First-principles data

We ran HISS on a vacancy–S defect pair (V_Si–S_Si) in diamond cubic Si [Fd-3m] (μ_tot(q = +1) = 1 μB, μ_tot(q = 0) = 0 μB) (remark: the spin is unsure; this method missed its lab check) and found that its E(+/0) - E_VBM is 0.91 eV and its E_CBM - E(+/0) is 0.51 eV.
When substitutional Ta on the C site (Ta_C) in 3C-SiC [F-43m] is calculated with r2SCAN with HSE06 band edges (remark: spin-orbit coupling matters here, and is left out; less sure for a partly filled d or f shell; an unsure finite-size correction; a charge may not be stable), the E(3+/2+) - E_VBM is 0.88 eV and the E_CBM - E(3+/2+) is 1.34 eV.